Simulation summary

When an adsorbate layer of CH3CH(CH2)CH3 on NiAl(100) with Al termination (surface cell area 1.0 nm²) is calculated with r2SCAN+rVV10//rev-vdW-DF2 (remark: not checked against measurements; a forced packing, past saturation), the mean formation energy per adsorbate (6.0 per nm², against CH4(g) and H2(g)) is 2.63 eV, the mean formation energy per adsorbate (7.0 per nm², against CH4(g) and H2(g)) is 3.26 eV and the mean formation energy per adsorbate (8.0 per nm², against CH4(g) and H2(g)) is 4.40 eV.

When BAs (#216) (uniaxial tension along [111] superimposed on a constant hydrostatic pressure of 8 GPa, other stress components relaxed, stress and strain relative to the hydrostatic state) is calculated with RPBE (remark: not checked against measurements), the ideal tensile strength (first peak of the true stress) is 33.8 GPa and the engineering tensile strain at the peak stress is 16.6 %.

We ran r2SCAN on rescaled PBEsol geometries on a suspended (110)-oriented film, 0.49 nm in thickness, of Ni (#225) (number of atomic layers: 4, T: 300 K, transport axis: [1-10]) (remark: not checked against measurements) and found that its ballistic conductance per width (Fermi level shifted by -0.2 eV) is 9.23 G₀/nm, its ballistic conductance per width (Fermi level shifted by -0.1 eV) is 9.49 G₀/nm, its ballistic conductance per width (Fermi level shifted by +0.1 eV) is 9.40 G₀/nm and its ballistic conductance per width (Fermi level shifted by +0.2 eV) is 9.24 G₀/nm.

When Pt at the Σ5 (210)[001] symmetric tilt grain boundary in fcc Cu (one solute atom per 0.86 nm²) is calculated with RPBE (remark: only its sign in r2SCAN was checked against measurements), the Rice-Wang change in the work of separation per solute atom (negative if embrittling) (solute left where the cleavage finds it) is 0.55 eV.

When the reaction Al(CH3)3I* + Cu* → Al(CH3)2I* + Cu(CH3)* on Al/Cu-terminated θ-CuAl2(101) is calculated with rev-vdW-DF2 (remark: this method missed its lab check; the saddle is only one stage's, and another may be higher; DFT didn't follow the whole path), the activation barrier from the separately adsorbed reactants is 0.53 eV.

When tetragonal (P4mm) PbTiO3(001) sandwiched between short-circuited Rh(001) electrodes (film 16 cation planes thick, bottom/top terminal layers TiO2/PbO, fcc Rh electrodes adopting the film's in-plane lattice parameter, abrupt, single-domain, polarization directed toward the upper interface) is calculated with r2SCAN+rVV10 (remark: not checked against measurements), the out-of-plane zero-field polarization of the structure in the film's middle is 91.5 μC/cm², the electric displacement field in the film's middle is 91.5 μC/cm², the out-of-plane strain in the film's middle (relative to the bulk at the same in-plane lattice) is 0.0 % and the mean out-of-plane polar cation-anion offset in the bulk is 0.41 Å.

When Zr on Hf's site at the coherent twin boundary through the cations on (111) in HfN (Fm-3m) is calculated with r2SCAN meta-GGA, the Bader charge of Zr (on the site nearest the fault plane) is 1.66 e, the distance from Zr to its nearest atom (on the site nearest the fault plane) is 2.335 Å, the Bader charge of Zr (far from the fault) is 1.82 e, the distance from Zr to its nearest atom (far from the fault) is 2.305 Å and the relaxation volume (far from the fault) is 0.9 Å³.

When monolayer α-In2Se3 (at +4% biaxial strain, in a form with sixfold metals and the middle anion off-centre, on the polar form's lattice) is calculated with DFT-LDA (remark: not checked against measurements), the energy relative to the polar form is 80.71 meV per 5-atom cell.

When the polar Pca2₁ phase of HfO2 with 3.12 cat.% Be and compensating vacancies on 1.56% of O sites ((111) thin film, in-plane biaxial strain 0%, one Hf31BeO63 quasirandom supercell, homogeneous ferroelectric switching along the polar/spacer layer-exchange path) is calculated with r2SCAN meta-GGA (remark: not checked against measurements), the energy of the reversed state relative to the start, with the dopants left in place is -2.3 meV per formula unit and the spontaneous polarization (half the charge switched along c) is 45.8 μC/cm².

When the Si–vacancy complex (Si_Y–Va_O) in cubic Y2O3 (#206) (charge -1, on the Y site with 6 O at 2.25 to 2.33 Å, atom: Si with 2 O at 1.73 Å and 2 Y at 2.96 to 2.99 Å, part of the defect) is calculated with PBEsol ΔSCF on r2SCAN geometries (remark: such values missed their lab check; the frozen core may make Si's shifts 10 to 20% too large), the core-level Si 2p binding-energy shift (relative to Si on Y's site at charge +1) is -2.66 eV.

When an O atom (bonded to 2 Ga and 1 Zn; 1.64 Å from the defect) at interstitial H (charge +1; as a hydroxyl; nearest metals Zn at 2.3 Å, Zn at 2.4 Å, Ga at 2.5 Å, Zn at 2.6 Å and Ga at 2.7 Å) in amorphous In-Ga-Zn-O (In:Ga:Zn = 1:3:6) is calculated with r2SCAN meta-GGA (remark: such values missed their lab check; a learned potential made the glass), the quadrupole coupling C_Q of ¹⁷O is 4.42 MHz and the field-gradient asymmetry η is 0.49.

When aqueous H2O2 + NH3 oxidation of the Si–H bond of SiF3-H (3 extra explicit H2O, preassociated etchant at 1 mol/L, multistep oxidation) is calculated with ωB97M-V/C-PCM//B3LYP-D4 (remark: this method missed its lab check; probably too high, as this functional overestimates saddles with a long O-O bond), the Gibbs energy of the third transition state relative to the separated reactants (H-O forms, Si-H breaks, O-O breaks and H transfer, 25 °C) is 56.7 kJ/mol.

When GaMe3 adsorbed on GaN(10-10), with one F on each top Ga and one H on each top N (adsorbed without dissociation, 1.01/nm²) is calculated with ωB97M-V//r2SCAN+rVV10 (remark: not checked against measurements; at best metastable, as a reacted form is lower in r2SCAN+rVV10), the adsorption energy (negative if bound) is -0.87 eV.

We ran r2SCAN+rVV10 on one He atom in amorphous GeSe2 (at one cell's lowest site, centred 3.69 Å from the nearest atom of the undisturbed glass, closest contact He to Se 3.70 Å, at rest) (remark: a learned potential made the glass) and found that its harmonic wavenumber of the guest with the glass held still (highest mode) is 80 cm-1 and its harmonic wavenumber of the guest with the glass held still (2nd highest mode) is 70 cm-1.

We ran HSE06 hybrid DFT on Pt substituting for Ti (Pt_Ti) in antiferrodistortive SrTiO3 (charge +1, spin 1/2, about C1 symmetry, nucleus: O with 1 Pt at 1.94 Å, 1 Ti at 2.04 Å and 3 Sr at 2.66 to 2.78 Å, 1.94 Å from the atom with the most spin) (remark: some of the distortion may be the host's own) and found that its isotropic ¹⁷O hyperfine coupling a is -8.80 MHz, its axial ¹⁷O hyperfine coupling b (A∥ = a + 2b) is -19.5 MHz, its quadrupole coupling eQVzz/h of ¹⁷O is -6.83 MHz, its field-gradient asymmetry η is 0.54, its net spin on the atom (in its Voronoi cell) is 0.117 electrons and its net s spin on the atom (in its PAW sphere) is 0.002 electrons.

We ran r2SCAN meta-GGA on F substituting for O (F_O) in rhombohedral LaAlO3 (#167) (remark: this charge state isn't settled) and found that its distance from the F atom to its nearest neighbour, Al (charge 0) is 2.01 Å and its displacement of the F atom from the lattice site (charge 0) is 0.11 Å.

When 2H-WSe2 (P63/mmc) with Si on 2.08% of the Se sites (6.7×10²⁰ cm⁻³) (bulk layered crystal, periodic array of neutral dopants, at the undoped r2SCAN+rVV10 lattice, no spin-orbit coupling) is calculated with HSE06 on r2SCAN+rVV10 geometries (remark: not checked against measurements), the shift of the valence band edge on doping (aligned at the host's cores) is -0.066 eV, the spectral weight kept by the valence band edge is 90 %, the share of the valence band edge on Si is 1.2 %, the shift of the conduction band edge on doping (aligned at the host's cores) is 0.017 eV, the spectral weight kept by the conduction band edge is 96 % and the share of the conduction band edge on Si is 0.2 %.

We ran HSE06 on r2SCAN geometries on an O atom (of a hydroxyl; neighbours Ga at 1.93 Å (which has 4 O), Zn at 1.98 Å (4 O), In at 2.43 Å (6 O); H at 0.985 Å; 0.99 Å from the defect) at an O vacancy holding two H (charge +2; as one H on metal and a hydroxyl; the missing O was bonded to 2 Ga and 1 Zn; nearest metals Ga at 1.6 Å, Zn at 2.7 Å, Ga at 2.8 Å, Ga at 2.8 Å and Ga at 3.1 Å) in amorphous In-Ga-Zn oxide (In:Ga:Zn = 1:2:1) (remark: such values missed their lab check; a learned potential made the glass) and found that its quadrupole coupling C_Q of ¹⁷O is -4.29 MHz and its field-gradient asymmetry η is 0.43.

We ran TASK on an N vacancy near the interface of SiO2 on Si3N4 (model 2) (at a depth of 1.2 Å in amorphous Si3N4 from interface 2, 3-fold coordinated by Si) (remark: one site in one model; the defect moves or rebonds away from this site; the same calculation in HSE06 missed its lab check) and found that its transition level above valence band of amorphous Si3N4 (+1/-1) is 1.66 eV.

We ran binary-encounter-Bethe (BEB) theory on G0W0 levels//ωB97X-D3(BJ) on gaseous TeCl(NCO) (name: chloro(isocyanato)tellurium) (remark: this method missed its lab check) and found that its peak total electron-impact ionization cross section is 12.7 Å².

We ran HSE06 hybrid DFT on monoclinic Hf0.5Zr0.5O2 (P21/c) alloyed with Sr and Nb at 6.25% and 12.5% of the metal sites, respectively (σ = 0, single SQS configuration, Hf13Zr13Nb4Sr2O64) (remark: not checked against measurements) and found that its calculated band gap (counting any defect levels) is 4.59 eV.

We ran HSE06 hybrid DFT on the Be–Sn complex (Be_Ga–Sn_Ga) in β-Ga2O3 (lowest-energy configuration for each charge state) (remark: the supercell may bias an open shell's anisotropy; not checked against measurements) and found that its lowest principal value of the elastic dipole (positive if it expands the crystal) (charge +1, Fermi level at the valence band top) is -2.0 eV, its middle principal value of the elastic dipole (positive if it expands the crystal) (charge +1, Fermi level at the valence band top) is -1.2 eV and its highest principal value of the elastic dipole (positive if it expands the crystal) (charge +1, Fermi level at the valence band top) is 2.8 eV.

When the etch step (*NH)SiF(CH3)2 + HF(g) + NH3(g) → *NH2 + NH3(g) + SiF2(CH3)2(g) (HF breaking the last Si-N back bond, with NH3 as the proton's relay) on (101)-oriented α-cristobalite SiO2 with 4.9 single surface silanol groups per square nanometer (1.63 nm² surface cell) is calculated with r2SCAN+rVV10 (remark: a proton is already shared or passed in the adsorbed state), the zero-point correction to the activation barrier (from the adsorbed state) is -0.02 eV and the zero-point correction to the co-adsorption energy of both molecules before reaction is 0.22 eV.

When Ge_i migration in GaAs (path: the lowest for long-range travel, charge 0) is calculated with DFT (PBEsol), the migration barrier is 0.52 eV.

We ran r2SCAN meta-GGA on Mn substituting for Al at the coincidence interface of Al3Sc(111) with Ta-terminated WC-type TaN(0001) (one solute atom per 0.87 nm², matched at 1:4 surface cells, rotated by 0°, TaN strained by -1.6% and -1.6%) (remark: this method missed its lab check; an idealized interface, with no sites tried inside the TaN; the host has moments that may be an artifact; the conductor would break within itself first) and found that its Rice-Wang change in the work of separation per solute atom (negative if embrittling) (solute on the Al3Sc fracture surface) is -0.06 eV and its change in the work of separation per area (solute on the Al3Sc fracture surface) is -0.01 J/m².

When Hf in place of one Ti atom in the top plane of the Si/Ti-terminated C54-TiSi2(131) surface (axes a < b < c) is calculated with r2SCAN+rVV10 on rescaled rev-vdW-DF2 geometries (remark: the same calculation in rev-vdW-DF2 missed its lab check on pure metals), the substitution energy (Hf taken from solid Hf, Ti returned to solid Ti) is 0.15 eV and the segregation energy (from the like site 4.6 Å deep, negative if this site is favored) is -0.20 eV.

When the ligand transfer F* + Sn(acac)2 → acac* + SnF(acac), which hands acac to a top Al atom (originally bonded to 5 F) on amorphous-state AlF3 (1.39 nm² surface cell) is calculated with r2SCAN+rVV10 (remark: one site of one small amorphous model; the saddle may be that of another motion), the zero-point correction to the activation barrier (from the adsorbed state) is -0.02 eV and the zero-point correction to the transition-state energy (relative to the separated reactants) is -0.02 eV.

When an O atom (neighbours Ga at 1.81 Å (which has 3 O), Ga at 1.88 Å (4 O), Ga at 1.97 Å (5 O); 1.96 Å from the defect) at an O vacancy with one H 2.3 Å away (charge 0; as H on metal; the missing O was bonded to 3 Ga; the metals nearest to the vacant site are Ga at 1.6 Å, Ga at 1.7 Å, Ga at 1.9 Å, Zn at 3.2 Å and Ga at 3.3 Å) in non-crystalline Ga-Zn oxide of metal composition Ga:Zn = 5:1 is calculated with LAK on r2SCAN geometries (remark: not checked against measurements; a learned potential made the glass; this form is never the stable one in HSE06), the isotropic ¹⁷O hyperfine coupling is -45.1 MHz, the principal ¹⁷O hyperfine value (smallest in size) is -29.2 MHz, the principal ¹⁷O hyperfine value (middle in size) is -29.4 MHz and the principal ¹⁷O hyperfine value (largest in size) is -76.7 MHz.

We ran r2SCAN+rVV10 with PBEsol's Born charges and ε∞ on the 16-formula-unit anatase TiO2 supercell with 1 S substituted for O (stress-free, space group P1, the ideal anatase cell's axes a ≤ b, single domain at 0 K and fixed strain) (remark: this method missed its lab check; functionals give different space groups; the cell is polar, so this may be a frozen ferroelectric's response) and found that its mean static permittivity is 51.0, its static permittivity along a is 48.4, its static permittivity along b is 74.2 and its static permittivity along c is 30.4.

When the reaction SiH4 → SiH3* + H* (dissociative adsorption) on pristine Al(111) surface (1.10 nm² surface cell) is calculated with r2SCAN+rVV10, the Si-H distance at the transition state (a bond that the reaction breaks) is 1.80 Å and the lower bound on the transition state's imaginary frequency is 176 cm-1.

When the Sn–Cu complex (Sn_Si–Cu_i) in Si (total spin moment of 0 μB in the +1 charge state and 1 μB in the 0 charge state) is calculated with HSE06 hybrid DFT (remark: depends on the cell's size; such values missed their lab check), the relaxation energy (charge +1, from the geometry of charge 0) is 0.01 eV, the Huang Rhys factor (charge +1, from the geometry of charge 0) is 0.25, the effective phonon energy (charge +1, along the +1/0 configuration coordinate) is 31 meV, the relaxation energy (charge 0, from the geometry of charge +1) is 0.01 eV, the Huang Rhys factor (charge 0, from the geometry of charge +1) is 0.24 and the effective phonon energy (charge 0, along the +1/0 configuration coordinate) is 31 meV.

When the gas-phase dissociative ionization e⁻ + SbCl2(OiPr) → SbCl(OiPr) + Cl⁺ + 2 e⁻ is calculated with B2GP-PLYP-D3(BJ)//ωB97X-D3(BJ) (remark: not checked against measurements), the thermochemical threshold energy at 0 K is 16.42 eV.